Calculated properties

Crystal  Symmetry  System  Theory  Remark  Result  measured
ordered Sn0.5Si0.5O2  P-421m, No. 113  Sn-site Ga, 1 in 4  PET-OMat-S (machine-learned potential)  -  substitution energy 0.65 eV  -
α-PbO  P4/nmm, No. 129  Pb-site Sn, 1 in 16  PET-OMat-S (machine-learned potential)  doubtful: it includes the strain energy of another functional's geometry  substitution energy -0.41 eV  -
(100) γ''-NbNi3 surface  -  5.5 Å film  r2SCAN  -  density of states within about 0.2 eV of the Fermi level 1.160 states/eV per atom  -
Re3N  P-6m2  -  rev-vdW-DF2  doubtful: it includes the strain energy of another functional's geometry  formation energy -0.15 eV per atom  -
B3PN2  Cmc21, No. 36  -  MACE-MPA-0 (machine-learned potential)  -  formation energy -0.42 eV per atom  -
ordered Sb2Se1.5S1.5  P2/m, No. 10  -  LDA  -  volume 24.2 Å³ per atom  -
ordered W0.5Mo0.5Si2  Cmme, No. 67  neutral N at an interstitial site, 36-atom cell  PBEsol  -  largest shift of a host atom 0.220 Å  -
MoNbSe4  Pmmn, No. 59  atomically thin sheet, 2 layers  PBE+D3(BJ)  -  density of states within about 0.2 eV of the Fermi level 0.636 states/eV per atom  -
AlYLiSi2  Imm2, No. 44  neutral Al monovacancy, 35-atom cell, from the pure elements  MACE-MPA-0 (machine-learned potential)  -  formation energy 1.35 eV  -
rock-salt NaCl  Fm-3m  (001) surface, 8.4 Å film  HSE06@PBE  -  ionization energy 7.72 eV  NaCl (Fm-3m): ionisation energy = 9 eV
R8 Ge  R-3  (11-20) surface, 7.4 Å film, hydrogen-capped  PBE  -  electron affinity 3.41 eV  -
Sc3In2N5  R-3m  -  LDA  -  lattice constant a 3.204 Å; lattice constant c 38.49 Å; density 6.328 g/cm³; mean distance to the nearest neighbour 2.233 Å; mean distance from In to its 6 nearest neighbours 2.292 Å  -
ordered Ge0.25Si0.75O2  Cmmm, No. 65  O-site P (site 1 of 3), 1 in 16  mBJ  -  net spin moment of the cell 1 μB; largest spin moment on one atom 0.530 μB  -
(100) MnCoLuSi2 surface  I-4m2, No. 119  7.7 Å film  PBE  -  mean distance to the nearest neighbour 2.407 Å; distance between the film's outermost nuclei 6.132 Å; shortest distance between two atoms 2.240 Å  -
SnGeSi4N8  Pm  neutral Si vacancy (site 4 of 4), 28-atom cell  LDA  -  net spin moment of the cell 3.999 μB; largest spin moment on one atom 0.809 μB  -
CdTl2GeTe4  I-42m, No. 121  -  PBE  -  calculated band gap 0.44 eV  -
MgTe  F-43m  (110) surface, 6.9 Å film  PBE  -  electron affinity 3.35 eV  -
δ-AuSn  P63/mmc  -  PBE  -  lattice constant a 4.414 Å; lattice constant c 5.660 Å; density 10.98 g/cm³; mean distance to the nearest neighbour 2.872 Å; shortest distance between two atoms 2.830 Å  a = 4.32, c = 5.53 Å (NiAs type), density = 11.74 g/cm³ (δ, NiAs type)
ordered W0.75Mo0.25Te2  P-6m2, No. 187  neutral Te monovacancy (site 3 of 4), 36-atom cell  HSE06@PBE  -  calculated widest gap near the Fermi level 0.812 eV; calculated gap between filled and empty levels 0.812 eV  -
rock-salt BiY  -  -  r2SCAN+SOC  -  density of states within about 0.4 eV of the Fermi level 0.146 states/eV per atom  -
(11-20) AlGaInAs3 surface  P3m1, No. 156  6.2 Å film  PBEsol+D3  -  electron affinity 4.85 eV  -
MgZn3O4  Amm2  (010) surface, 11.9 Å film  WC  -  electron affinity 5.86 eV  -
(010) ordered W0.75Mo0.25Si2 surface  Cmmm, No. 65  7.9 Å film  r2SCAN  -  density of states within about 0.2 eV of the Fermi level 0.430 states/eV per atom  -
(100) ordered Sc0.6Ga0.4N surface  C2/m, No. 12  4.5 Å film  PBEsol  -  work function 3.71 eV  -